[ωB97M-V/SMD//B3LYP-D4] 1st intermediate of Sc-O cleavage by aq. HF₂⁻ (Sc(OH)F(H₂O)-OSc(OH)₂(H₂O), cluster model for Sc₂O₃), 3 further explicit waters, etchant at 1 mol/L, a path on which the metal first binds the new group; at this point: with the bond whole and a new group other than water on the metal: Sc-O Wiberg bond order (bond to the leaving group) = 0.41